DFT results

TASK run on oxygen-vacancy–nitrogen complex near the interface of an amorphous Al2O3 film on amorphous SiO2, 0.6 Å into the a-Al2O3 from interface 1 (remark: one site in one model; shallow levels aren't counted; includes a wider rearrangement of the stack) finished: stable charge with the Fermi level at the VBM of amorphous Al2O3 = 2 e, stable charge with the Fermi level at the CBM of amorphous Al2O3 = -1 e